Task: estimate the DFT-r2SCAN result for an arsenic atom occupying an oxygen lattice site (AsO) in rutile tin dioxide (net charge +5, off-centre As in the optimised geometry, akin to an interstitial with an adjacent vacancy) (remark: its structure depends on the supercell's size).
Answer: As off-site displacement Δr 1.51 Å